- Hf3Zr2C4N (#166), S dopant on a N site (S_N), 1 in 4: MACE-MPA-0 (machine-learned potential) substitutional energy 1.29 eV
- Pt5S4Se5Te (#156), Al dopant on a Pt site (Al_Pt) (site 3 of 5), 1 in 15: rev-vdW-DF2 (remark: doubtful: it includes the strain energy of another functional's geometry) substitutional energy -1.44 eV
- BaMg9Al3 intermetallic (#12), Cu dopant on a Mg site (Cu_Mg) (10-fold site), 1 in 36: DFT-r2SCAN (remark: doubtful) substitutional energy -0.11 eV
- β-As2Te3 (R-3m), Br on the As site, 1/14 substitution: r2SCAN+D3(BJ) substitutional energy 0.82 eV
- BaSr3Ti4O12 (P4/mmm), Ca substituting for Sr (site 1 of 2), 1 in 6: r2SCAN+rVV10 substitutional energy 0.47 eV
- LaRu2Sb2 (Cmme), Mn substituting for Ru (5-fold site), 1 in 12: SevenNet-l3i5 (machine-learned potential) substitutional energy 0.49 eV
- A15 Cr3Rh, Cu dopant on a Rh site (Cu_Rh), 1 in 8: PET-OMat-S (machine-learned potential) substitutional energy 0.85 eV
- magnesium arsenide (MgAs2) (#98), Be dopant on a Mg site (Be_Mg), 1 in 16: r2SCAN+D3(BJ)-ATM substitutional energy 1.35 eV